{"compound": "the reaction H2O2* → 2 OH* on Ir(111) precovered with 1.9 (EtCp) per nm²", "system": "1.61 nm² cell", "method": "rev-vdW-DF2", "remark": "this method missed its lab check on clean surfaces' barriers; it binds differently on the clean surface; the clean surface's cell may differ in width", "TS energy shift, covered minus clean surface, gas-referenced [eV]": -0.11}
{"compound": "elementary step HCOOH* → CHOH* + O* on the Rh(111) surface precovered by 2.5 Me-amd nm⁻²", "system": "1.57 nm² cell, Me-amd: N,N'-dimethylacetamidinate", "method": "rev-vdW-DF2", "remark": "this method missed its lab check on clean surfaces' barriers; the barrier may be too high, as the path starts above the reactants' lowest state; the clean surface's value is doubtful; the clean surface's cell may differ in width", "TS energy shift, covered minus clean surface, gas-referenced [eV]": -0.12}
{"compound": "reaction Ru(C6H6)(tmm)* + O* → Ru(CH2C(CH)CH2)(C6H6)* + OH* on Ru(0001) precovered with 10.1 O per nm²", "system": "1.59 nm² cell, tmm: trimethylenemethane", "method": "optB88-vdW//rev-vdW-DF2", "remark": "the same calculation in rev-vdW-DF2 missed its lab check on clean surfaces' barriers; the clean surface's cell may differ in width", "TS energy shift, covered minus clean surface, gas-referenced [eV]": 0.82}
{"compound": "N2O(ads) → NO(ads) + N(ads) on Mo(110) at a CH2CHCH2 precoverage of 2.7 nm⁻²", "system": "slab cell with a surface area of 1.12 nm²", "method": "optB88-vdW//rev-vdW-DF2", "remark": "the same calculation in rev-vdW-DF2 missed its lab check on clean surfaces' barriers; the clean surface's value is doubtful", "TS energy shift, covered minus clean surface, gas-referenced [eV]": -0.28}